Computed values

crystal, symmetry, case, theory, remark, "E_seg at the site nearest the fault plane, negative for binding [eV]", segregation energy at the lowest-energy site near the fault (negative = bound) [eV]
Ti (titanium), P63/mmc, Os_Ti at the unstable stacking fault along the 1/3[-12-10] slip path on (10-10), PBEsol on r²SCAN geometries, not checked against measurements; a lower structure may be missing, -0.404, -0.586